Within PBEsol, CaCoP2Rh in I-4m2, no. 119 is found to have a calculated VBM–CBM gap of 0.0 eV.